{"formula": "PtNi2", "sg": "P-3m1, #164", "xc": "DFT-PBE", "atomic volume [Å3/atom]": 13}
{"formula": "ordered In0.5Sc0.5N", "sg": "P3m1, #156", "case": "in the unit cell of InAlN2", "xc": "DFT (LDA)", "theoretical Eg [eV]": 1.9}